First-principles data

formula & space group & theory & atomic volume [Å³ per atom] \\
\hline
Y₃Mg₃Ag₂Ga & P6̄2m & DFT-r2SCAN & 23.3 \\
V₂IrPd₅ & Amm2 & DFT-r2SCAN & 14.3 \\